Calculated properties

crystal; space group; case; functional; bulk modulus [GPa]
YRh(BO₃)₂; R-3, no. 148; -; r2SCAN; 181
GaAlSe₃ (gallium aluminum selenide); R3m, no. 160; -; r2SCAN+rVV10; 40
MgTiTaN₃ (magnesium titanium tantalum nitride); C2/m, no. 12; -; r2SCAN; 259
KBaSr2Bi4O12; P1; -; r2SCAN; 116
Nb₂SiTe₄; P2₁/c, no. 14; treated as non-magnetic; r2SCAN+rVV10; 40
KSrBiTeO6; Pc; -; r2SCAN; 124
Ti₅V₂O₁₃ (titanium vanadium oxide); P-1, no. 2; -; r2SCAN+U; 205
Ge₂Te₃; P-31m, no. 162; -; r2SCAN+rVV10; 32
KHg; P-1; -; r2SCAN; 11
CuHg₂GaTe₄ (copper mercury gallium telluride); Pmn2₁, no. 31; -; r2SCAN+rVV10; 49
LiGa₂SnSb (lithium gallium tin antimonide); R3m, no. 160; -; r2SCAN+rVV10; 51
Ta2Si2P5; R3m; -; r2SCAN+rVV10; 61
LuSc₅Au₆Sb₈ (lutetium scandium gold antimonide); P1, no. 1; -; r2SCAN+rVV10; 95
CuAl₄ intermetallic; I4/mmm, no. 139; -; r2SCAN; 105
Mg₅Al₆O₁₄ (magnesium aluminum oxide); P-1, no. 2; -; r2SCAN; 189
RbMn₄O₈ (rubidium manganese oxide); P2₁/m, no. 11; -; r2SCAN; 132
Lu₂MoO₆ (lutetium molybdenum oxide); P321, no. 150; -; r2SCAN; 127
Ba₄HgSi (barium mercury silicide); P2₁/m, no. 11; -; r2SCAN; 20
CsScP₂S₆; P312, no. 149; -; r2SCAN+rVV10; 24
CaB₂C₄; Ama2, no. 40; -; r2SCAN; 147
Li₂Zn₂InGaP₄; Pmm2, no. 25; -; r2SCAN; 72
YRe₄Si₂ (yttrium rhenium silicide); Cmmm, no. 65; -; r2SCAN+rVV10; 198
AlTi₂Nb₂N₅ (aluminum titanium niobium nitride); I4/mmm, no. 139; -; r2SCAN; 299
AlTeI; Pnma, no. 62; -; r2SCAN+rVV10; 12
ZnBe₂Se₃ (zinc beryllium selenide); Cc, no. 9; -; r2SCAN+rVV10; 76
Ir2S3; Pbcn; -; r2SCAN; 191
Nd₃ScBi₅ intermetallic; P6₃/mcm, no. 193; -; r2SCAN+rVV10; 62
ScAg₄ intermetallic; I4/m, no. 87; -; r2SCAN; 103
Zr2NbC3; P63/mmc; -; r2SCAN; 255
K₂PdO₂ (potassium palladium oxide); Immm, no. 71; -; PBEsol; 61
BiIn2Te4; I4/m; -; r2SCAN+rVV10; 20
LiInS₂ (lithium indium sulfide); Fd-3m, no. 227; -; r2SCAN; 57